Computed values

Crystal	Space group	Functional	Remark	Result	measured
Co₃CsS₄	P6/mmm, #191	r2SCAN	the magnetic order is undecided	maximum local magnetic moment 1.59 μB; μ_0M_s 0.25 T	-
SnAu₅PtRb₆Sb₃	Pm, #6	r2SCAN+rVV10	-	maximum local magnetic moment 0.27 μB; μ_0M_s 0.00 T; min(E_non-FM) − EFM -53.7 meV per magnetic atom	-
NiMo₂B₄	Immm, #71	r2SCAN	the magnetic order is undecided	maximum local magnetic moment 0.60 μB; μ_0M_s 0.17 T; Fermi-level spin polarization magnitude 5 %; min(E_non-FM) − EFM 2 meV per magnetic atom	-
Ga₁₃Ni₈Co₁₆Fe₁₀Nb	Pmm2, #25	r2SCAN	the magnetic order is undecided	maximum local magnetic moment 3.12 μB; μ_0M_s 1.16 T; Fermi-level spin polarization magnitude 7 %; min(E_non-FM) − EFM 0.0 meV per magnetic atom	-
InCu₁₆La₇O₃₂	P2, #3	HSE06	-	maximum local magnetic moment 0.71 μB; μ_0M_s 0.00 T; min(E_non-FM) − EFM -1 meV per magnetic atom	-
PtFe	I4₁/amd, #141	r2SCAN	-	maximum local magnetic moment 3.28 μB; μ_0M_s 1.50 T; Fermi-level spin polarization magnitude 63 %; min(E_non-FM) − EFM 50 meV per magnetic atom	PtFe (P4/mmm): saturation magnetisation 1.43 T (298 K); PtFe (chemically ordered): ordered moment 2.8 μB (for Fe, neutron diffraction)
CaBaN	F4̄3m, #216	r2SCAN+rVV10	-	maximum local magnetic moment 0.07 μB; μ_0M_s 0.00 T; Fermi-level spin polarization magnitude 0.00 %	-
CoMgS₂	I4̄2d, #122	r2SCAN	-	maximum local magnetic moment 2.30 μB; μ_0M_s 0.00 T; min(E_non-FM) − EFM -87 meV per magnetic atom	-